Calculated properties

Within HSE06+D3, a sheet of Ga2TeS (space group C2/m) (2 layers) (remark: doubtful: the result may have an error that comes from the set-up or the analysis) is found to have an electron effective mass m* of 0.21 m0.

Within PBEsol+D3, the (1 0 0) surface of copper indium sulfide (CuInS2) (space group Pnma, #62) (12.8 Å slab) is found to have an electron affinity χ of 4.87 eV. Experiment gives CuInS2 (chalcopyrite, I-42d) an electron affinity of 4.04 eV.

cesium gold manganese bromide (Cs2AuMnBr6) (space group I4/mmm, #139) was studied in PBEsol, where its single-crystal elastic constant C33 equals 39.13 GPa, its single-crystal elastic constant C44 equals 5.87 GPa, its max. atomic spin moment m_s equals 3.751 μB, its Poisson's ratio (Voigt–Reuss–Hill average) equals 0.279, its longitudinal sound speed in the polycrystalline material equals 2.183 km s⁻¹ and its transverse elastic wave velocity in the polycrystal equals 1.209 km s⁻¹.

Within r²SCAN+D3(BJ)-ATM, Zr_Ac in actinium scandium oxide (AcScO3) (space group Imma, #74) (substituted fraction x = 1/8) is found to have a calculated largest energy gap near the Fermi level of 3.762 eV and a calculated energy gap between occupied and unoccupied states of 0.757 eV.

Within HSE06, Mo_Te^0 (site 2 of 6) in ordered W0.25Mo0.75S0.5Te1.5 (space group Cm, #8) (supercell size: 24 atoms) is found to have a calculated energy gap between occupied and unoccupied states of 0.060 eV.

Au_Ni (site 1 of 2) in RuPtNi2Al4 intermetallic (space group P4/mmm, #123) (substituted fraction x = 1/8) was studied in SOGGA, where its density of electronic states g(E) within roughly 0.4 eV on either side of the Fermi level equals 0.388 states/eV per atom.

Within GAM, the (0 0 1) surface of lanthanum zinc oxide (La4Zn2O) (space group I4/mmm, #139) (7.3 Å slab) is found to have a density of electronic states g(E) within roughly 0.2 eV on either side of the Fermi level of 1.677 states/eV per atom.

Within N12-SX, the (1 1 0) surface of ordered Hg0.5Zn0.5Se (space group I-42d, #122) (6.3 Å slab) is found to have a calculated smallest valence-to-conduction band gap at the same k-point of 2.071 eV.

Within HISS, V_F^0 (site 1 of 6) in a sheet of CaF12Sb2 (supercell size: 30 atoms) (remark: doubtful) is found to have an electron affinity χ of 6.52 eV.

GeSi5 (space group P63mc) was studied in LDA, where its calculated largest energy gap near the Fermi level equals 0.278 eV and its calculated energy gap between occupied and unoccupied states equals 0.278 eV.

Ag_Pd^0 in LaPdAg2In4 intermetallic (space group R-3m, #166) (32 atoms per supercell, pure elements as reference) was studied in PBEsol, where its formation energy E_f equals 0.95 eV.

HfZrNi2Au (space group Cmmm) was studied in SCAN+rVV10, where its density of electronic states g(E) within roughly 0.4 eV on either side of the Fermi level equals 0.587 states/eV per atom.